According to PET-OMAD-S (machine-learned potential), B2NP (space group R3m) has a minimum optical phonon frequency ω_min at the Γ point (imaginary modes negative) of 289.4 cm-1.